With r2SCAN+rVV10//rev-vdW-DF2, we obtain for the reaction CH3CH2C* → CH3CHC* + H* on Ir(111) (remark: the same calculation in rev-vdW-DF2 missed its lab check) an activation barrier from the adsorbed reactant of 0.72 eV. With r2SCAN+rVV10//rev-vdW-DF2, we obtain for the surface dissociation step TiCl$_{4}$* + * → TiCl$_{3}$* + Cl* on N/Ti-terminated TiN(100) (remark: the same calculation in rev-vdW-DF2 missed its lab check) an activation barrier from the adsorbed reactant of 1.30 eV and an energy of the transition state relative to the gas-phase reactant of -3.08 eV. With RPBE//rev-vdW-DF2, we obtain for MoOCl$_{4}$* → MoCl$_{4}$* + O* on Mo(110) precovered with 3.6 C$_{2}$H$_{5}$/nm² (A = 1.12 nm²) (remark: the layer rearranges into a higher form than its reference, and a lower one may exist; an adsorbed state may be short-lived; it may split as it lands; the barrier may be too high, as the path starts above the reactants' lowest state) an activation barrier from the adsorbed reactant of 0.51 eV. With RPBE//rev-vdW-DF2, we obtain for Rh(C$_{2}$H$_{4}$)F$_{5}$(a) → RhF$_{5}$(a) + C$_{2}$H$_{4}$(a), RhAl(110), Al/Rh termination (remark: only an estimate, as no saddle converged; further bonds break past the saddle) an activation barrier from the adsorbed reactant of 1.27 eV. With rev-vdW-DF2, we obtain for the reaction SiF$_{3}$I(a) → SiF$_{2}$I(a) + F(a) on RhSi(011) in the MnP structure with Si termination (axes b < a < c) (remark: this method missed its lab check; further bonds break past the saddle) an activation barrier from the adsorbed reactant of 0.64 eV and an energy of the transition state relative to the gas-phase reactant of 0.19 eV. Calculations on the dissociation of adsorbed CH$_{3}$CH(CH$_{3}$)CH$_{2}$CH(CH$_{3}$)CH$_{3}$ into adsorbed CH$_{3}$CH(CH$_{3}$)CH$_{2}$C(CH$_{3}$)CH$_{3}$ and H on Ru(10$\bar{1}$1) with r2SCAN+rVV10//rev-vdW-DF2 (remark: the same calculation in rev-vdW-DF2 missed its lab check) yield an activation barrier from the adsorbed reactant of 0.72 eV and an energy of the transition state relative to the gas-phase reactant of -0.34 eV. Calculations on the reaction Mo(N(CH3)2)* → Mo* + N(CH3)2* on Si-terminated Mo5Si3(110) with RPBE//rev-vdW-DF2 yield an activation barrier from the adsorbed reactant of 1.55 eV. Calculations on MoO$_{2}$Br$_{2}$* → MoO$_{2}$Br* + Br* on the Si-terminated (10$\bar{1}$1) surface of hexagonal MoSi$_{2}$ with rev-vdW-DF2 (remark: this method missed its lab check) yield an activation barrier from the adsorbed reactant of 0.05 eV and an energy of the transition state relative to the gas-phase reactant of -3.36 eV. Calculations on AlH$_{2}$Cl* → AlH$_{2}$* + Cl* on the Al-terminated Al$_{3}$Ta(110) surface with optB88-vdW//rev-vdW-DF2 (remark: the same calculation in rev-vdW-DF2 missed its lab check; the top lies below the separated reactants or products) yield an activation barrier from the adsorbed reactant of 0.54 eV and an energy of the transition state relative to the gas-phase reactant of -1.52 eV. Calculations on the reaction N2* → 2 N* on Co(0001) with rev-vdW-DF2 (remark: this method missed its lab check) yield an activation barrier from the adsorbed reactant of 1.62 eV and an energy of the transition state relative to the gas-phase reactant of 1.05 eV. Calculations on the reaction SiH2Cl2* → SiHCl2* + H* on Si-terminated CoSi2(111) precovered with 5.4 SiCl per nm² (1.12 nm² cell) with r2SCAN+rVV10//rev-vdW-DF2 (remark: the same calculation in rev-vdW-DF2 missed its lab check on clean surfaces' barriers) yield an activation barrier from the adsorbed reactant of 0.70 eV, a reverse activation barrier from the separately adsorbed products of 1.17 eV and an energy of the transition state relative to the gas-phase reactant of 0.19 eV. With rev-vdW-DF2, we obtain for bond scission in adsorbed PF$_{2}$ yielding PF* + F* on the Ni/Si termination of NiSi(010) (Miller indices for b < a < c) (remark: this method missed its lab check) an activation barrier from the adsorbed reactant of 0.16 eV. Calculations on the dissociation of adsorbed HN(CH$_{3}$)$_{2}$ into adsorbed N(CH$_{3}$)$_{2}$ and H on Rh(111) with r2SCAN+rVV10//rev-vdW-DF2 (remark: the same calculation in rev-vdW-DF2 missed its lab check; the slab's lower magnetic state isn't used) yield an activation barrier from the adsorbed reactant of 1.29 eV and an energy of the transition state relative to the gas-phase reactant of -0.32 eV. With RPBE//rev-vdW-DF2, we obtain for the dissociation of adsorbed HCOOH into adsorbed COOH and H on Ni(111) an activation barrier from the adsorbed reactant of 0.72 eV and an energy of the transition state relative to the gas-phase reactant of 0.67 eV. With RPBE//rev-vdW-DF2, we obtain for the reaction H2* → 2 H* on Si-terminated C54-TiSi2(111) (remark: DFT didn't follow the whole path) an activation barrier from the adsorbed reactant of 0.39 eV and an energy of the transition state relative to the gas-phase reactant of 0.41 eV. Calculations on dissociation of adsorbed SiF$_{2}$I$_{2}$ into adsorbed SiF$_{2}$I and an adsorbed I atom on Si-terminated IrSi(011) (axes b < a < c) with r2SCAN+rVV10//rev-vdW-DF2 (remark: the same calculation in rev-vdW-DF2 missed its lab check) yield an activation barrier from the adsorbed reactant of 0.29 eV and an energy of the transition state relative to the gas-phase reactant of -0.42 eV. With rev-vdW-DF2, we obtain for the surface reaction Cu(CH$_{3}$C(CH$_{2}$)CH$_{3}$)(ads) → Cu(ads) + CH$_{3}$C(CH$_{2}$)CH$_{3}$(ads) on θ-CuAl$_{2}$(001), Al-terminated (remark: this method missed its lab check; the saddle has no imaginary mode on a rigid slab; the saddle is mainly another motion than the bond's breaking) an activation barrier from the adsorbed reactant of 0.83 eV. Calculations on the reaction HI* → H* + I* on Sc/Si-terminated ScSi(010) (axes c < a < b) with rev-vdW-DF2 (remark: this method missed its lab check; the saddle is mainly another motion than the bond's breaking) yield an activation barrier from the adsorbed reactant of 0.11 eV and an energy of the transition state relative to the gas-phase reactant of -0.59 eV. With rev-vdW-DF2, we obtain for SiF$_{3}$* → SiF$_{2}$* + F* on the Si-terminated NbSi$_{2}$(10$\bar{1}$2) surface (remark: this method missed its lab check; the top lies below the separated reactants or products) an activation barrier from the adsorbed reactant of 0.21 eV. Calculations on the surface reaction MoO$_{2}$(NH$_{3}$)Br(ads) → MoO$_{2}$Br(ads) + NH$_{3}$(ads) on Mo/N-terminated β-Mo$_{2}$N(001) with r2SCAN+rVV10//rev-vdW-DF2 (remark: the same calculation in rev-vdW-DF2 missed its lab check) yield an activation barrier from the adsorbed reactant of 0.70 eV. Calculations on the reaction SiF3CH3* → CH3* + SiF3* on Ni-terminated δ-Ni2Si(100) (axes b < a < c) with optB88-vdW//rev-vdW-DF2 (remark: the same calculation in rev-vdW-DF2 missed its lab check) yield an activation barrier from the adsorbed reactant of 0.81 eV and an energy of the transition state relative to the gas-phase reactant of 0.30 eV. Calculations on Ta((CH$_{3}$)$_{3}$CNH$_{2}$)(NH$_{2}$)* dissociation to Ta(NH$_{2}$)* + (CH$_{3}$)$_{3}$CNH$_{2}$* on ε-TaN(10$\bar{1}$1) (N-terminated) with rev-vdW-DF2 (remark: this method missed its lab check) yield an activation barrier from the adsorbed reactant of 1.17 eV. With rev-vdW-DF2, we obtain for SiI$_{3}$N(CH$_{3}$)$_{2}$* → SiI$_{2}$N(CH$_{3}$)$_{2}$* + I* on the Si-terminated Mo$_{3}$Si(110) surface (remark: this method missed its lab check; an adsorbate has partly split; DFT didn't follow the whole path) an activation barrier from the adsorbed reactant of 0.42 eV. Calculations on AlH$_{2}$I* → AlH$_{2}$* + I* on the Al-terminated Al$_{3}$Ti(110) surface with optB88-vdW//rev-vdW-DF2 (remark: the same calculation in rev-vdW-DF2 missed its lab check) yield an activation barrier from the adsorbed reactant of 0.20 eV and an energy of the transition state relative to the gas-phase reactant of -1.80 eV.